formula & space group & system & theory & Debye temperature Θ$_{D}$ from the average sound velocity [K] \\
\hline
LaAuAl & C2/m & - & HSEsol & 193.2 \\
LiBa$_{2}$RuO$_{6}$ & I4/mmm & cell parameters taken from LiSr$_{2}$RuO$_{6}$ & PBEsol & 463.8 \\
Ni$_{8}$GaGe$_{2}$ & Immm & - & PBEsol & 420.5 \\
Y$_{2}$Co$_{3}$RuGe$_{4}$ & P$\bar{4}$m2 & - & r²SCAN & 402.1 \\
AuAlSiSe4 & I-4 & - & HSE06 & 233.9 \\
La$_{3}$Cu$_{2}$Sn$_{4}$ & C2/m & - & r²SCAN & 265.0 \\
Cs$_{4}$MgCdSi$_{2}$ & C2/m & - & PBEsol & 120.6 \\
GaSe2 & P1 & - & HSE06 & 180.7 \\